First-principles data

Crystal & Symmetry & Method & Excess enthalpy over a mechanical mixture of Pbcm RbAsO2 and Pbcm CsAsO2 [meV atom⁻¹] \\
\hline
CsRb3As4O8 & Pm & r2SCAN & 5.161 \\